Simulation summary

formula  symmetry  case  functional  remark  result
BiOsBaO₆  P312  neutral F interstitial (Fᵢ), calculated in a cell of 27 atoms  DFT (r2SCAN)  -  electronic density of states near the Fermi level (within about 0.4 eV) 0.286 states/eV per atom; degree of spin polarisation around EF 65.21 %; total spin magnetic moment of the cell 2 μB; max. atomic spin moment ms 0.390 μB
CoRuTa₂Si₂  R-3m  neutral native Ru interstitial (Ruᵢ), calculated in a cell of 24 atoms  HISS  -  electronic density of states near the Fermi level (within about 0.4 eV) 0.227 states/eV per atom
HfZr2TiN4  C2/m  neutral Ti vacancy, 32-atom cell  DFT-PBEsol  -  electronic density of states near the Fermi level (within about 0.4 eV) 0.305 states/eV per atom
IrRuY₄  C2/c  -  DFT (r2SCAN)  -  electronic density of states near the Fermi level (within about 0.4 eV) 0.759 states/eV per atom
Ga₃V₂Si  Fdd2  -  DFT (r2SCAN)  -  electronic density of states near the Fermi level (within about 0.4 eV) 0.612 states/eV per atom
Y₃Mg₅  Cmmm  neutral native Mg interstitial (Mgᵢ), calculated in a cell of 32 atoms  HSE12s  -  electronic density of states near the Fermi level (within about 0.4 eV) 0.627 states/eV per atom
NbTi₂Si₂  P4/mbm  Mn dopant on a Ti site (Mn_{Ti}), 1 out of 12  DFT (LDA)  -  electronic density of states near the Fermi level (within about 0.4 eV) 0.549 states/eV per atom; degree of spin polarisation around EF 7.03 %; total spin magnetic moment of the cell 1.548 μB; max. atomic spin moment ms 2.006 μB
L12 Pd₃Ti  -  Li dopant on a Ti site (Li_{Ti}), 1 out of 8  OFR2  doubtful: the average over energy may be far from the value at the Fermi level itself, and can even change the other way  electronic density of states near the Fermi level (within about 0.4 eV) 0.428 states/eV per atom
Gd2CuO4  I4/mmm  -  DFT (r2SCAN)  -  electronic density of states near the Fermi level (within about 0.4 eV) 0.114 states/eV per atom; degree of spin polarisation around EF 4.01 %; max. atomic spin moment ms 6.911 μB
GaCu₂AuS₄  I-42m  As dopant on a S site (As_{S}), 1 out of 16  hybrid DFT (HSE06)  -  electronic density of states near the Fermi level (within about 0.4 eV) 0.405 states/eV per atom
GaCuZrGe  P4/nmm  neutral H interstitial (Hᵢ), calculated in a cell of 32 atoms  optPBE-vdW  -  electronic density of states near the Fermi level (within about 0.4 eV) 0.457 states/eV per atom
V2AlC MAX phase  P63/mmc  Ti substituting for V, 1 in 16  OFR2  -  electronic density of states near the Fermi level (within about 0.4 eV) 0.538 states/eV per atom
Mo3WCr9  R3m  -  r²SCAN+rVV10  -  electronic density of states near the Fermi level (within about 0.4 eV) 1.071 states/eV per atom; mixing enthalpy with respect to R-3m W₄Cr₉ and R-3m Mo₄Cr₉ 1.487 meV atom⁻¹
Cu₅Se₂O  P2₁/m  -  SG4  -  electronic density of states near the Fermi level (within about 0.4 eV) 0.382 states/eV per atom
AlCu₂Sc  Fm-3m  W dopant on a Sc site (W_{Sc}), 1 out of 8  DFT-PBEsol  -  electronic density of states near the Fermi level (within about 0.4 eV) 0.329 states/eV per atom
Zn₂IrSr  R3m  La dopant on a Sr site (La_{Sr}), 1 out of 8  DFT-PBEsol  doubtful  electronic density of states near the Fermi level (within about 0.4 eV) 0.469 states/eV per atom
SbTe₅  P2/m  neutral Te-on-Sb antisite (Te_{Sb}), calculated in a cell of 48 atoms  DFT (r2SCAN)  -  electronic density of states near the Fermi level (within about 0.4 eV) 0.359 states/eV per atom
Pd₂PtSrAs  C2/m  Ba dopant on a Sr site (Ba_{Sr}), 1 out of 6  DFT-PBEsol  -  electronic density of states near the Fermi level (within about 0.4 eV) 0.461 states/eV per atom
W₅TaAs₆  Amm2  -  rVV10  -  electronic density of states near the Fermi level (within about 0.4 eV) 0.563 states/eV per atom
HfNbCuSi2  C2/m  W substituting for Nb, 1 in 6  r²SCAN+SOC  -  electronic density of states near the Fermi level (within about 0.4 eV) 0.275 states/eV per atom
Nb₂Ti₅HfN₈  I4/mmm  Mo dopant on a Ti site (Mo_{Ti}) (site 1 of 2), 1 out of 10  DFT-PBEsol  -  electronic density of states near the Fermi level (within about 0.4 eV) 0.433 states/eV per atom
Ru₃Nb₂Y  P4/mmm  -  DFT (LDA)  -  electronic density of states near the Fermi level (within about 0.4 eV) 0.854 states/eV per atom
Sc₄B₇C  P6/mmm  two widely spaced dopants  DFT-PBEsol  -  electronic density of states near the Fermi level (within about 0.4 eV) 0.280 states/eV per atom; pair association energy (negative favors association) -0.078 eV
In₄ZnBa  P2₁/m  Sr dopant on a Ba site (Sr_{Ba}), 1 out of 4  hybrid DFT (HSE06)  -  electronic density of states near the Fermi level (within about 0.4 eV) 0.359 states/eV per atom